Calculated properties

PBEsol predicts that the (001) surface of Rb2SbF5 (space group Cmcm) (13.6 Å film) has an E_vac − E_VBM of 5.92 eV.
HSE06 gives ZrCu₃(10-10) (space group P6₃/mmc, #194) (9.7 Å film) a density of states N(E) averaged over approximately E_F ± 0.2 eV of 0.392 states/eV per atom.
r2SCAN predicts that neutral antisite gallium on the germanium sublattice (site 2 of 3) in La₂Zn₃GaGe₄ (space group P-4m2, #115) (30-atom cell) has an average outward displacement of the defect's nearest neighbors of -0.012 Å and a maximum atomic displacement in the host lattice of 0.057 Å.
TM gives germanium-site niobium (4-fold site) in germanium nitride (space group I4₁/amd, #141) (1 in 12) (remark: doubtful: the moment doesn't fit the electron count, so bands are partly filled on this k-mesh) a calculated width of the largest electronic gap close to E_F of 1.891 eV and a calculated gap between the highest occupied and lowest unoccupied levels of 0.000 eV.